First-principles data

Calculations on tetragonal BaNb₅O₈ in P4/m, tetragonal (+1.5% biaxial strain parallel to (001), zero out-of-plane strain) with r2SCAN yield a mean distance to the nearest neighbour of 2.143 Å, a shortest distance from O to its first shell of neighbours of 2.062 Å and a longest distance from O to its first shell of neighbours of 2.201 Å. Calculations on monoclinic Pb₃Sn₂ZnTe₆ in C2/m, monoclinic with MACE-MPA-0 (machine-learned potential) (remark: without LO-TO splitting) yield a top optical phonon of 134 cm-1. Calculations on orthorhombic Pb₃Ni₂O₅ in Cmmm, orthorhombic with PBEsol yield a net moment of 0.06 μB/atom. Calculations on tetragonal elemental silicon in I4/mmm, tetragonal with rVV10 (remark: doubtful) yield a mean Fermi velocity of 17.16 10⁵ m/s. With r2SCAN, we obtain for monoclinic Ba₃Au₄In₂ in C2/m, monoclinic (-1.6% uniaxial deformation along [010]) a volume of 29.5 Å³/atom. Calculations on tetragonal Ni₃Fe in I4/mmm, tetragonal with PET-OMat-S (machine-learned potential) yield an elastic constant C44 of 134.1 GPa, a Poisson's ratio (Hill average) of 0.265, a longitudinal speed of sound in a polycrystal of 5.801 km/s, a transverse speed of sound in a polycrystal of 3.282 km/s and an elastic Debye temperature of 488.9 K. In experiments on Ni3Fe (phase not stated), the Debye temperature is 400 K (calorimetric, approximate value, specific heat). Calculations on TiMo in Pmmn with PET-OMat-S (machine-learned potential) yield a bulk modulus of 160 GPa. Calculations on orthorhombic Sn₃Si in Imm2, orthorhombic (external pressure of 0.5 GPa) with SOGGA yield a volume of 29.9 Å³/atom.